First-principles data

wurtzite AlN with Sr on 4.17% of the cation sites and Zr on 4.17% of the cation sites, stress-free, one quasi-random Al44Sr2Zr2N48 cell
functional: HSE06
remark: the same calculation in r2SCAN+rVV10 missed its lab check
k_t²: 8.4 %

wurtzite GaN with Ca on 33.3% of the cation sites and Nb on 16.7% of the cation sites, stress-free, one quasi-random Ga24Ca16Nb8N48 cell
functional: r2SCAN+rVV10
remark: not checked against measurements; functionals disagree widely
k_t²: 10.6 %

wurtzite Al₀.₆₇Sc₀.₃₃N doped with O (12.5% of anion sites), charge-compensated by cation vacancies (4.17% of cation sites), stress-free, one quasi-random Al30Sc16N42O6 cell
functional: HSE06
remark: the same calculation in r2SCAN+rVV10 missed its lab check
k_t²: 21.9 %

wurtzite Zn0.67Mg0.33O with uncompensated vacancies on 2.08% of the O sites, stress-free, one quasi-random Zn32Mg16O47 cell
functional: PBEsol
remark: not checked against measurements
k_t²: 10.6 %

wurtzite Al0.75Sc0.25N with Ge on 12.5% of the cation sites and compensating vacancies on 4.17% of the cation sites, stress-free, one quasi-random Al28Sc12Ge6N48 cell
functional: HSE06
remark: the same calculation in r2SCAN+rVV10 missed its lab check
k_t²: 13.9 %

wurtzite GaN containing 33.3 at.% indium relative to total cations, (0001) film at -2% biaxial strain, one quasi-random Ga32In16N48 cell
functional: LDA
remark: not checked against measurements
k_t²: 1.4 %

wurtzite AlN containing 33.3 at.% scandium relative to total cations, (0001) film at 0% biaxial strain, one quasi-random Al32Sc16N48 cell
functional: LDA
remark: the same calculation in r2SCAN+rVV10 missed its lab check
k_t²: 26.5 %

wurtzite-type Al₀.₇₅Sc₀.₂₅N containing Zr at 18.8% of cation sites and charge-balancing cation vacancies at 6.25% of cation sites, stress-free, one quasi-random Al24Sc12Zr9N48 cell
functional: PBEsol
remark: the same calculation in r2SCAN+rVV10 missed its lab check
k_t²: 25.2 %